Calculated properties

r²SCAN predicts that CaNiPt (No. 74) has a hyperbolic bandwidth of 0.00 eV and an avg. Im ε_inter for λ from 800 to 2500 nm of 38.
r²SCAN predicts that Mg₂RuZn₆ (No. 12) has a hyperbolic bandwidth of 0.00 eV and an avg. Im ε_inter for λ from 800 to 2500 nm of 47.
r²SCAN gives AgAl2 (P4/nmm) a hyperbolic bandwidth of 0.00 eV and an avg. Im ε_inter for λ from 800 to 2500 nm of 56.
r²SCAN predicts that In₄Sn (No. 12) has a hyperbolic bandwidth of 0.00 eV and an avg. Im ε_inter for λ from 800 to 2500 nm of 65.
r²SCAN gives La2AuZn (Pmma) a hyperbolic bandwidth of 0.00 eV and an avg. Im ε_inter for λ from 800 to 2500 nm of 34.
r²SCAN gives Mg₃AuZn₈ (No. 160) a hyperbolic bandwidth of 0.00 eV and an avg. Im ε_inter for λ from 800 to 2500 nm of 63.
r²SCAN predicts that YPt₂Sn (No. 63) has a hyperbolic bandwidth of 0.00 eV and an avg. Im ε_inter for λ from 800 to 2500 nm of 32.
r²SCAN predicts that ScMgPd₂ (No. 123) has a hyperbolic bandwidth of 0.00 eV and an avg. Im ε_inter for λ from 800 to 2500 nm of 19.